First-principles data

According to LAK, HfAuAg (#107) has a formation energy from the elements of -0.2 eV per atom.

According to optB86b-vdW, AgAlSiSe4 (#82) has a formation energy from the elements of -0.5 eV per atom.

According to PET-MAD-S 1.6 (machine-learned potential), ordered In0.25Al0.75As0.5Sb0.5 (#160) has a formation energy from the elements of -0.4 eV per atom.

At the PET-OMAD-S (machine-learned potential) level, TiNb4 (R-3m) shows a formation energy from the elements of 0.0 eV per atom.

At the RPA@r2SCAN level, scheelite-type CaMoO4 shows a formation energy from the elements of -2.6 eV per atom. Measurements on it find a formation enthalpy of -1546 kJ/mol (powellite, tetragonal, 298 K).

At the r2SCAN+D3(BJ) level, Zr6Si2P (#189) shows a formation energy from the elements of -1.0 eV per atom.

At the DFT-LDA level, ordered Na0.8Li0.2I (#166) (remark: doubtful: it includes the strain energy of another functional's geometry) shows a formation energy from the elements of -1.5 eV per atom.

According to HSE, AgAl3 (#13) (remark: doubtful: it includes the strain energy of another functional's geometry) has a formation energy from the elements of 0.0 eV per atom.

At the SevenNet-l3i5 (machine-learned potential) level, CaZnO2 (#166) shows a formation energy from the elements of -2.1 eV per atom.

At the GGA-PBEsol level, Ti2NbSn (#225) shows a formation energy from the elements of -0.3 eV per atom.

At the rev-vdW-DF2 level, BaPt3Cu2 (#191) (remark: doubtful: it includes the strain energy of another functional's geometry) shows a formation energy from the elements of -0.5 eV per atom.

According to GGA-PBEsol, ScGaAl2N4 (P2/m) has a formation energy from the elements of -1.2 eV per atom.

According to PET-OMat-S (machine-learned potential), Ca3MgCu2 (#123) has a formation energy from the elements of 0.0 eV per atom.

According to r²SCAN, NiCuAl (#63) has a formation energy from the elements of -0.4 eV per atom.

According to HSE, BaHfPb2O6 (#99) has a formation energy from the elements of -2.1 eV per atom.

At the PET-MAD-S 1.6 (machine-learned potential) level, BaGaAlS4 (#125) shows a formation energy from the elements of -1.6 eV per atom.

According to DFT-LDA, ordered Mg0.4Zn0.6S0.8Te0.2 (#160) has a formation energy from the elements of -0.9 eV per atom.

According to r²SCAN, Cd3HgSeTe3 (Pmm2) has a formation energy from the elements of -0.5 eV per atom.

At the GGA-PBEsol level, ordered In0.5Al0.5P0.5Sb0.5 (#6) shows a formation energy from the elements of -0.2 eV per atom.

At the GGA-PBEsol level, IrCo2Al2Ga (I4/mmm) shows a formation energy from the elements of -0.6 eV per atom.

At the r2SCAN-L level, CaYCu4 (#216) shows a formation energy from the elements of -0.1 eV per atom.

At the BEEF-vdW level, ordered Sr0.5Ca1.5N2H (#1) shows a formation energy from the elements of -0.6 eV per atom.

According to SG4, Ta3Mo3Pt2 (#155) has a formation energy from the elements of -0.3 eV per atom.

According to MACE-MPA-0 (machine-learned potential), Ti3RuAl2 (#123) has a formation energy from the elements of -0.5 eV per atom.